Simulation summary

ZnMn2SnO6 (R3) by HSE06 -> computed energy gap between occupied and unoccupied states 1.131 eV, largest on-site spin moment 4.447 Bohr magnetons
ordered W0.8Mo0.2S1.4Se0.6 (Cm, #8), 2D sheet, layer count 2 by HSE06+D3(BJ) -> computed band-gap energy 1.77 eV
brannerite UTi2O6, (110) surface plane, slab thickness = 3.4 Å by PBEsol -> avg. NN distance rNN 1.878 Å, z_max − z_min of the slab's atomic positions 2.415 Å, minimum interatomic distance 1.827 Å
Ti-Mo-Cu compound TiMoCu (P4/nmm, #129), (100) surface plane, slab thickness = 6.2 Å by r²SCAN+D3(BJ) -> D(E) averaged from about 0.2 eV below to about 0.2 eV above EF 1.067 states/eV per atom
fluorite-type PtSn2 (Fm-3m, #225), substitutional Re on the Sn site, 1/16 substitution by HSE06 -> D(E) averaged from about 0.4 eV below to about 0.4 eV above EF 0.310 states/eV per atom, degree of spin polarisation around EF 10.82 %, net spin magnetic moment per cell 2.91 Bohr magnetons, largest on-site spin moment 2.516 Bohr magnetons
Na2Li2PbSb2 (R-3m) by PET-MAD-S 1.6+D3(BJ) (machine-learned potential) -> G_Hill 20.43 GPa, E_VRH 49.97 GPa, stiffness matrix element C11 59.53 GPa, stiffness matrix element C12 17.13 GPa, stiffness matrix element C13 15.16 GPa, stiffness matrix element C33 56.69 GPa
YNbSn (P4/nmm), neutral Y interstitial, 24-atom cell by r2SCAN -> maximum displacement of a host atom from its unrelaxed position 0.344 Å
Cu-Al compound Cu2Al5, (101)-oriented film, film thickness ~8 Å by HSE06 -> WF 4.05 eV